With DFT-PBEsol, we obtain for ordered SnS0.25Se0.5Te0.25 (Pmm2) a density of 6.131 g/cm³, a mean distance to the nearest neighbour of 2.888 Å, a lattice constant a of 4.208 Å, a lattice constant b of 6.008 Å, a lattice constant c of 8.489 Å and a mean distance from the Sn site to its 6 nearest neighbours of 2.997 Å.
Calculations on GeO2 (C2221) with DFT-r2SCAN yield a density of 3.578 g/cm³, a mean distance to the nearest neighbour of 1.731 Å, a lattice constant a of 5.016 Å, a lattice constant b of 9.029 Å, a lattice constant c of 8.576 Å and a mean distance from the Ge site to its 4 nearest neighbours of 1.738 Å. In experiments on GeO2 (amorphous), the density is 3.62 g/cm³.
With DFT-PBE, we obtain for the calcium lead titanium oxide CaPbTi2O6 (Amm2) a density of 5.513 g/cm³, a mean distance to the nearest neighbour of 1.966 Å, a lattice constant a of 3.757 Å, a lattice constant b of 7.600 Å and a shortest distance from Pb to another atom of 2.378 Å.
Calculations on PbSSnTe (R3m) with rev-vdW-DF2 yield a density of 5.350 g/cm³, a mean distance to the nearest neighbour of 2.852 Å, a lattice constant a of 4.126 Å, a lattice constant c of 30.67 Å and a mean distance from the Sn site to its 3 nearest neighbours of 2.711 Å.